DFT results

We ran PET-OMat-S (machine-learned potential) on MgPt7 [Fm-3m, #225] and found that its lowest optical phonon at the zone centre (negative if imaginary) is 80.95 cm⁻¹.

When Au2CaGeS4 [I222, #23] is calculated with DFT-r2SCAN, the lowest optical phonon at the zone centre (negative if imaginary) is 40.08 cm⁻¹.

When Cd3Hg3SeTe5 [Pmm2] is calculated with DFT-PBEsol, the lowest optical phonon at the zone centre (negative if imaginary) is 18.61 cm⁻¹, the mean lattice thermal conductivity at 300 K is 1.200 W/(m K) and the mean lattice thermal conductivity at 300 K with a single isotope of each element is 1.204 W/(m K).

When Al4In3P7 [R3m, #160] is calculated with DFT-r2SCAN, the lowest optical phonon at the zone centre (negative if imaginary) is 39.00 cm⁻¹.

When Mn3Ge [Fm-3m] is calculated with DFT-PBEsol (remark: doubtful), the lowest optical phonon at the zone centre (negative if imaginary) is 208.1 cm⁻¹.

When NaKTeBr4Cl2 [C2, #5] is calculated with DFT-HSE06, the lowest optical phonon at the zone centre (negative if imaginary) is 20.85 cm⁻¹.

We ran SevenNet-l3i5 (machine-learned potential) on LaTeSe2O [P4/nmm, #129] and found that its lowest optical phonon at the zone centre (negative if imaginary) is 30.28 cm⁻¹.

When Ag4CuAu3Bi4 [I-42m] (on the lattice of Ag4CuAu3Sb4) is calculated with DFT-PBEsol, the lowest optical phonon at the zone centre (negative if imaginary) is 14.23 cm⁻¹.

When GaAlIn2Te4 [P1, #1] is calculated with DFT-PBEsol, the lowest optical phonon at the zone centre (negative if imaginary) is 19.59 cm⁻¹.

We ran DFT-r2SCAN on Cu2In [Cmcm] (at 4 GPa) and found that its lowest optical phonon at the zone centre (negative if imaginary) is 91.04 cm⁻¹.

We ran HSE12s on TaNiSi [F-43m] (at 20 GPa) and found that its lowest optical phonon at the zone centre (negative if imaginary) is 278.8 cm⁻¹.

When TiMo5 [Cmmm] (on the lattice of VMo5) is calculated with DFT-HSE06, the lowest optical phonon at the zone centre (negative if imaginary) is 206.4 cm⁻¹.